AuAg₁₂Sn₃ (Amm2) by HSEsol -> density of states within about 0.4 eV of the Fermi level 0.250 states/eV per atom
MoP (P3m1), Re substituting for Mo, 1 in 18 by r²SCAN -> density of states within about 0.4 eV of the Fermi level 0.373 states/eV per atom
TiSn₂ (Fddd) by r²SCAN -> density of states within about 0.4 eV of the Fermi level 0.653 states/eV per atom
Ca2Co3O8 (C2/m), Cl substituting for O (site 1 of 3), 1 in 16 by r2SCAN+rVV10 -> density of states within about 0.4 eV of the Fermi level 0.284 states/eV per atom, spin polarisation near the Fermi level -90.04 %, net spin moment of the cell 5 μB, largest spin moment on one atom 0.722 μB
L12 TiAl3 (Pm-3m), Ru substituting for Ti, 11.1% Ru by r²SCAN -> density of states within about 0.4 eV of the Fermi level 0.502 states/eV per atom
Sc3Hf4Zr4 (P-1), neutral Sc vacancy (next to 5 Hf, 2 Sc and 5 Zr), 44-atom cell by r²SCAN -> density of states within about 0.4 eV of the Fermi level 1.277 states/eV per atom
ordered Zr₀.₅Ti₀.₅PdCuIn (P-4m2), substitutional cadmium impurity at the indium site (Cd_In) (14-fold site), substitution level 1/8 by r²SCAN -> density of states within about 0.4 eV of the Fermi level 0.483 states/eV per atom
V₅Se₄ (I4/m), substitutional silicon impurity at the vanadium site (Si_V) (12-fold site), 10% Si-doped by HSE -> density of states within about 0.4 eV of the Fermi level 0.210 states/eV per atom
Pd₄Ag₃Te (I4/mmm), neutral vacancy on the silver sublattice (V_Ag) (14-fold site), calculated in a cell of 32 atoms by HSE -> density of states within about 0.4 eV of the Fermi level 0.342 states/eV per atom
Zr₅Ga₂C₃ (C2/m) by r2SCAN+SOC -> density of states within about 0.4 eV of the Fermi level 0.295 states/eV per atom
Pt₂AuAg₃ (P-3m1), substitutional indium impurity at the silver site (In_Ag), substitution level 1/18 by r²SCAN -> density of states within about 0.4 eV of the Fermi level 0.378 states/eV per atom
Sc₄C₂SbP (P-6m2) by r²SCAN -> density of states within about 0.4 eV of the Fermi level 0.218 states/eV per atom
La₂Pt₅Zn₅ (Pmmm), neutral vacancy on the platinum sublattice (V_Pt) (next to 4 Pt and 4 Zn), calculated in a cell of 24 atoms by MGGAC -> density of states within about 0.4 eV of the Fermi level 0.448 states/eV per atom
HfZr2Cu (P4/mmm), Ta substituting for Hf, 1 in 8 by GGA-PBEsol -> density of states within about 0.4 eV of the Fermi level 0.891 states/eV per atom
MgScGa (P31m), Sn substituting for Ga (next to 6 Mg and 3 Sc), 1 in 9 by GGA-PBEsol -> density of states within about 0.4 eV of the Fermi level 0.566 states/eV per atom
ZrCo₄Au (F-43m) by HSE -> density of states within about 0.4 eV of the Fermi level 0.365 states/eV per atom, spin polarisation near the Fermi level -4.95 %, largest spin moment on one atom 2.031 μB